{"formula": "monoclinic B2IrPt2", "sg": "C2/m, no. 12", "case": "(100) surface plane, 12.1-Å-thick slab", "xc": "GGA-PBEsol", "near-Fermi-level density of states (DOS, window half-width ≈ 0.2 eV) [states/eV per atom]": 0.430}
{"formula": "monoclinic Bi2S4Sb4Te5", "sg": "Cm, no. 8", "case": "isolated sheet, 2 layers thick", "xc": "HSE06+D3(BJ)", "electron effective mass m* [m₀]": 0.14}
{"formula": "trigonal Au2Cu3InSn6", "sg": "P-3m1, no. 164", "case": "(10-10) surface plane, 3.7-Å-thick slab", "xc": "HSE06 hybrid DFT", "remark": "doubtful", "near-Fermi-level density of states (DOS, window half-width ≈ 0.2 eV) [states/eV per atom]": 0.349}
{"formula": "tetragonal HfO6Pb2Ru", "sg": "I4/m, no. 87", "case": "(100) surface plane, 8.5-Å-thick slab", "xc": "GGA-PBEsol", "magnetic moment [μ_B/atom]": 0.20}
{"formula": "PdBiAs", "sg": "P213", "case": "(001) surface, 9.5 Å film", "xc": "r2SCAN meta-GGA", "near-Fermi-level density of states (DOS, window half-width ≈ 0.2 eV) [states/eV per atom]": 0.410}
{"formula": "tetragonal Co2Ni2RuSi10", "sg": "I4/mmm, no. 139", "case": "point defect Sn_Si (next to 2 Co, 2 Ni and 6 Si), 5% Sn doping", "xc": "r2SCAN meta-GGA", "remark": "doubtful: the cells may differ in a second way, such as a distortion that only some of them made, so their differences needn't come from the stated change", "lattice constant a [Å]": 3.813, "c-axis length [Å]": 27.74}
{"formula": "orthorhombic Cd3Se2Te2Zn", "sg": "Pmm2, no. 25", "case": "point defect Te_i^0, 32 atoms per supercell, pure elements as reference", "xc": "r²SCAN+SOC", "remark": "doubtful: it includes the strain energy of another functional's geometry", "E_form [eV]": 1.65}
{"formula": "tetragonal Co3IrMoNi3", "sg": "P-4m2, no. 115", "xc": "rVV10", "near-Fermi-level density of states (DOS, window half-width ≈ 0.4 eV) [states/eV per atom]": 1.371, "spin polarisation in the vicinity of the Fermi level [%]": -15.11, "maximum local spin moment [Bohr magnetons]": 1.014}
{"formula": "CaPdAuAl2", "sg": "Fmm2", "xc": "HSE12s+SOC", "cell volume per atom [Å3/atom]": 19.7}
{"formula": "monoclinic As2InPd7Sb2", "sg": "C2/m, no. 12", "case": "(001) surface plane, 15.1-Å-thick slab", "xc": "r2SCAN meta-GGA", "computed band-gap energy [eV]": 0.00}
{"formula": "cubic AlCuPdZn", "sg": "F-43m, no. 216", "case": "(110) surface plane, 6.3-Å-thick slab", "xc": "r²SCAN+SOC", "remark": "doubtful: the k-mesh, or the interpolation on it, may be too coarse", "near-Fermi-level density of states (DOS, window half-width ≈ 0.2 eV) [states/eV per atom]": 0.338}
{"formula": "CaMg8Al4", "sg": "C2/m", "case": "neutral Ca-on-Al antisite, 26-atom cell", "xc": "HSE06 hybrid DFT", "near-Fermi-level density of states (DOS, window half-width ≈ 0.4 eV) [states/eV per atom]": 0.354}
{"formula": "thortveitite-type Ge2O7Sc2", "sg": "C2/m, no. 12", "case": "point defect As_Ge, 1 out of 8", "xc": "r²SCAN+D3(BJ)-ATM", "substitution energy [eV]": 3.20}
{"formula": "rhombohedral AsSSc2", "sg": "R-3m, no. 166", "case": "(11-20) surface plane, 5.6-Å-thick slab", "xc": "HSE06 hybrid DFT", "remark": "doubtful: it includes the strain energy of another functional's geometry", "γ_surf [J/m²]": 1.27}
{"formula": "tetragonal Al5Pt4Rh", "sg": "P4/m, no. 83", "xc": "DFT-LDA", "near-Fermi-level density of states (DOS, window half-width ≈ 0.2 eV) [states/eV per atom]": 0.348}
{"formula": "rhombohedral Ca3InNi8", "sg": "R3m, no. 160", "xc": "SevenNet-0 (machine-learned potential)", "compression modulus [GPa]": 111}
{"formula": "tetragonal In2Ti9Zn", "sg": "P4/mmm, no. 123", "case": "point defect V_Ti^0 (site 4 of 4), periodic cell with 24 atoms", "xc": "r2SCAN meta-GGA", "mean outward displacement of first-shell atoms from the defect site [Å]": -0.005, "maximum host-atom displacement [Å]": 0.094}
{"formula": "tetragonal La2MgSn9", "sg": "P4/mmm, no. 123", "case": "point defect V_Sn^0 (site 2 of 4), 24 atoms per supercell, pure elements as reference", "xc": "BEEF-vdW", "remark": "doubtful: it includes the strain energy of another functional's geometry", "E_form [eV]": 0.92}
{"formula": "CdCl2", "sg": "R-3m", "case": "sheet, 2 layers", "xc": "rev-vdW-DF2", "cleavage energy Ecl [J/m²]": 0.20}
{"formula": "Au2SiSb5Se6", "sg": "Cm", "case": "far pair", "xc": "BEEF-vdW", "near-Fermi-level density of states (DOS, window half-width ≈ 0.4 eV) [states/eV per atom]": 0.336}
{"formula": "trigonal Ca2CdI6", "sg": "P-31m, no. 162", "xc": "MACE-MPA-0+D3(BJ) (machine-learned potential)", "elastic stiffness constant C44 [GPa]": 3.27, "Poisson's ratio (Hill)": 0.299}
{"formula": "Li2ThBr6", "sg": "P-31m", "case": "sheet, 1 layer", "xc": "r²SCAN+rVV10+SOC", "ionization potential (IP) [eV]": 7.79}
{"formula": "tetragonal Si3Sn2", "sg": "I-4m2, no. 119", "case": "point defect Bi_Sn (site 2 of 3), 1 out of 12", "xc": "vdW-DF2", "substitution energy [eV]": 0.95}
{"formula": "monoclinic MgZr2", "sg": "C2/m, no. 12", "case": "point defect Na_Zr, 1 out of 24", "xc": "GGA-PBEsol", "substitution energy [eV]": 1.34}